Simulation summary

[r2SCAN] CaGe2S4 (Pnma): energy above hull = 59 meV/atom, cohesive energy = 4.01 eV/atom, density = 3.06 g/cm³
[r2SCAN] Y2Sc2C3 (C2/m): interband ε2 (3 eV) = 7.5, interband ε2 (5 eV) = 5.3
[r2SCAN] K2Mg(SO4)2·6H2O (P21/c): shear modulus = 11.6 GPa, Young's modulus = 30.3 GPa, Poisson ratio = 0.31, density = 2.06 g/cm³, hydrostatic bulk modulus = 26.9 GPa, universal anisotropy index = 0.37 [measured: density = 2.03 g/cm³ (picromerite, 293 K)]
[r2SCAN + SOC] LaMgAuTe3 (P21/m): valence spin splitting = 0.00 meV, valence spin splitting coefficient α = 0.00 eV Å, conduction spin splitting = 0.00 meV, conduction spin splitting coefficient α = 0.00 eV Å
[r2SCAN+rVV10] HfP2S6 (Fdd2): electrons per atom (filled shells, Hf 5d) = 2.6, electrons per atom (filled shells, P 3p) = 2.9, electrons per atom (filled shells, S 3p) = 4.5, band centre from the valence band top (filled shells, S 3p) = -2.18 eV
[r2SCAN+rVV10] PdVSe5 (Cmcm): field gradient Vzz (V) = -2.93 ×10²¹ V/m², field gradient's asymmetry (V) = 0.05, quadrupole coupling size (V) = 3.69 MHz, highest NQR line (V) = 0.790 MHz
[r2SCAN] Y8ZnSe4S3 (R-3m): band centre from the Fermi level (filled shells, S 3p) = -5.41 eV
[r2SCAN] Sc2NiSe (Cmcm): states at the Fermi level per eV per atom of its element (Sc 3d) = 1.00, states at the Fermi level per eV per atom of its element (Ni 3d) = 0.42, states at the Fermi level per eV per atom of its element (Se 4p) = 0.082